Ge4Hf3Ni4 (space group Immm)
functional: DFT (r2SCAN)
mass per unit volume: 10.91 g/cm^3
decomposition energy ΔE_d (compound minus competing phases): 17 meV per atom
cohesive energy of the solid: 5.52 eV atom⁻¹
electronic density of states at the Fermi level N(E_F): 0.30 per eV per atom

Ca6O8Th (space group Fm-3m)
functional: DFT (r2SCAN)
mass per unit volume: 4.29 g/cm^3
decomposition energy ΔE_d (compound minus competing phases): 160 meV per atom
cohesive energy of the solid: 6.00 eV atom⁻¹

Ba2GaPbN (space group P21/m)
functional: r²SCAN+rVV10
mass per unit volume: 6.35 g/cm^3
decomposition energy ΔE_d (compound minus competing phases): 2 meV per atom
cohesive energy of the solid: 3.83 eV atom⁻¹
electronic density of states at the Fermi level N(E_F): 0.11 per eV per atom

HgSe2Y3 (space group Immm)
functional: DFT (r2SCAN)
mass per unit volume: 6.81 g/cm^3
decomposition energy ΔE_d (compound minus competing phases): 13 meV per atom
cohesive energy of the solid: 4.53 eV atom⁻¹
electronic density of states at the Fermi level N(E_F): 0.36 per eV per atom

heideite (FeS4Ti2)
functional: DFT (r2SCAN)
mass per unit volume: 3.92 g/cm^3
decomposition energy ΔE_d (compound minus competing phases): 2 meV per atom
cohesive energy of the solid: 5.02 eV atom⁻¹
electronic density of states at the Fermi level N(E_F): 0.39 per eV per atom
experimental value: density = 3.95 g/cm³ (heideite)

Ag2MgSnTe4 (space group I-42m)
functional: DFT (r2SCAN)
mass per unit volume: 5.36 g/cm^3
decomposition energy ΔE_d (compound minus competing phases): 8 meV per atom
cohesive energy of the solid: 2.85 eV atom⁻¹

CsCl-type GdZn
functional: DFT (r2SCAN)
mass per unit volume: 8.03 g/cm^3
decomposition energy ΔE_d (compound minus competing phases): -13 meV per atom
cohesive energy of the solid: 3.09 eV atom⁻¹
electronic density of states at the Fermi level N(E_F): 0.62 per eV per atom
experimental value: density = 7.923 g/cm³ (CsCl type, powder, 302 K, X-ray diffraction)

CoF5Tl (space group C2/c)
functional: DFT (r2SCAN)
mass per unit volume: 5.92 g/cm^3
decomposition energy ΔE_d (compound minus competing phases): 24 meV per atom
cohesive energy of the solid: 3.69 eV atom⁻¹

CN3Ti8Tl4 (space group P-3m1)
functional: DFT (r2SCAN)
mass per unit volume: 8.77 g/cm^3
decomposition energy ΔE_d (compound minus competing phases): 9 meV per atom
cohesive energy of the solid: 5.22 eV atom⁻¹
electronic density of states at the Fermi level N(E_F): 0.51 per eV per atom

β-zinc oxalate
functional: DFT (r2SCAN)
mass per unit volume: 3.50 g/cm^3
decomposition energy ΔE_d (compound minus competing phases): 81 meV per atom
cohesive energy of the solid: 5.34 eV atom⁻¹

alpha-Sn (space group Fd-3m)
functional: r²SCAN+rVV10
mass per unit volume: 5.66 g/cm^3
decomposition energy ΔE_d (compound minus competing phases): 0 meV per atom
cohesive energy of the solid: 3.47 eV atom⁻¹
electronic density of states at the Fermi level N(E_F): 0.01 per eV per atom
experimental value: density = 5.75 g/cm³ (grey, diamond, 298 K), cohesive energy = 72 kcal/mol, or 3.12 eV per atom (grey tin, diamond structure, enthalpy of atomisation at 298 K)

La6Ge3N2 (space group I4/mmm)
functional: DFT (r2SCAN)
mass per unit volume: 5.97 g/cm^3
decomposition energy ΔE_d (compound minus competing phases): 37 meV per atom
cohesive energy of the solid: 5.21 eV atom⁻¹
electronic density of states at the Fermi level N(E_F): 0.19 per eV per atom

half-Heusler ScAuSn (space group F-43m)
functional: DFT (r2SCAN)
mass per unit volume: 8.86 g/cm^3
decomposition energy ΔE_d (compound minus competing phases): -167 meV per atom

Sc4Ru7Ge6 (space group Im-3m)
functional: DFT (r2SCAN)
mass per unit volume: 8.24 g/cm^3
decomposition energy ΔE_d (compound minus competing phases): 12 meV per atom
cohesive energy of the solid: 5.56 eV atom⁻¹
electronic density of states at the Fermi level N(E_F): 0.67 per eV per atom

SrLaMnNbO6 (space group Pc)
functional: DFT (r2SCAN)
mass per unit volume: 5.93 g/cm^3
decomposition energy ΔE_d (compound minus competing phases): -20 meV per atom
cohesive energy of the solid: 6.34 eV atom⁻¹

VSbO5 (space group C2/c)
functional: r²SCAN+U
mass per unit volume: 4.35 g/cm^3
decomposition energy ΔE_d (compound minus competing phases): -34 meV per atom